{"formula": "H_i in a supercell of amorphous Al2O3 between TiN(001) electrode slabs", "case": "3.6 Å inside the electrode from interface 2, 8.6×10¹³ per cm²", "xc": "r²SCAN", "remark": "one site in one model", "nearest-neighbor distance of the H atom, to N [Å]": 1.04, "Bader charge of the H atom [e]": 0.18}